{"compound": "Mg3Ni2Sb", "space_group": "Fmm2", "method": "DFT (PBE)", "net magnetization [μ_B/atom]": 0.00}
{"compound": "tetragonal LuBi2O4Br", "space_group": "P4/mmm", "method": "DFT (PBE)", "net magnetization [μ_B/atom]": 0.00}
{"compound": "tetragonal CoAlSi", "space_group": "I4/mmm", "method": "r2SCAN meta-GGA", "net magnetization [μ_B/atom]": 0.00}
{"compound": "trigonal BePO3F", "space_group": "P3m1", "method": "r2SCAN meta-GGA", "net magnetization [μ_B/atom]": 0.00}
{"compound": "monoclinic Sr2LaOsO6", "space_group": "Pc", "method": "r2SCAN meta-GGA", "net magnetization [μ_B/atom]": 0.00}
{"compound": "hexagonal NaLi4CuN2", "space_group": "P6/mmm", "method": "HSE06 hybrid DFT", "net magnetization [μ_B/atom]": 0.00}
{"compound": "CaNiF6", "space_group": "R-3", "method": "r2SCAN+U", "net magnetization [μ_B/atom]": 0.00}
{"compound": "tetragonal La2Fe2O3Te2", "space_group": "I4/mmm", "method": "r2SCAN meta-GGA", "net magnetization [μ_B/atom]": 0.00}
{"compound": "Tb2PdSi3", "space_group": "Fmmm", "method": "DFT (PBE)", "remark": "4f moments left out", "net magnetization [μ_B/atom]": 0.00}
{"compound": "tetragonal MgP2O6", "space_group": "I4122", "method": "DFT (PBE)", "net magnetization [μ_B/atom]": 0.00}
{"compound": "TiV2B2", "space_group": "Pmc21", "method": "r2SCAN meta-GGA", "net magnetization [μ_B/atom]": 0.00}
{"compound": "tetragonal Pb2ThKrO4", "space_group": "P4/mmm", "method": "r2SCAN+rVV10", "net magnetization [μ_B/atom]": 0.00}
{"compound": "tetragonal AgF4", "space_group": "I4/mmm", "method": "DFT (PBE)", "net magnetization [μ_B/atom]": 0.06}
{"compound": "hexagonal Ta3Os9Si3B2", "space_group": "P-62m", "method": "r2SCAN meta-GGA", "net magnetization [μ_B/atom]": 0.00}
{"compound": "cubic Nb7Sb", "space_group": "Im-3m", "method": "DFT (PBE)", "net magnetization [μ_B/atom]": 0.00}
{"compound": "cubic LiFe3N", "space_group": "Pm-3m", "method": "r2SCAN meta-GGA", "net magnetization [μ_B/atom]": 1.59}